TiCl4 adsorbed on a full inhibitor layer of bis(dimethylamino)dimethylsilane (bound by SiMe2(NMe2)2 → SiC6H17N2* + ½ H2; 1.9 per nm²), less one molecule per cell, on bare Ru(0001) (1.57 nm² cell) was studied in r2SCAN+rVV10, where its minimum interatomic distance between Cl of the adsorbed molecule and Ru of the substrate surface equals 2.44 Å, its minimum interatomic distance between Ti of the adsorbed molecule and Ru of the substrate surface equals 2.31 Å, its height of the precursor Ti atom above the topmost heavy atom of the undisturbed layer equals -2.5 Å and its Bader net charge of the adsorbate equals -0.82 e.